DFT results

β-Si3N4(0001) (6.0 OH/nm², 6.0 NH/nm²) after F substitution of 6.0 OH/nm², 1.50 nm² cell
functional: r2SCAN+rVV10
remark: the starting surface has a lower form
vacuum level offset between the modified and unmodified surfaces (modified minus unmodified), referenced to the bulk-like region of the slab: -0.33 eV

hydroxylated anatase TiO2(001), with 4.7 terminal OH per nm², after replacing 0.8 OH per nm² by F, 1.28 nm² cell
functional: rev-vdW-DF2//r2SCAN+rVV10
vacuum level offset between the modified and unmodified surfaces (modified minus unmodified), referenced to the bulk-like region of the slab: 0.31 eV